Calculated properties

Calculations on a sheet of MoTe2 [P21/m] (1 layer) with PET-OMAD-S (machine-learned potential) (remark: doubtful: it includes the strain energy of another functional's geometry) yield an E_form of -0.21 eV atom⁻¹.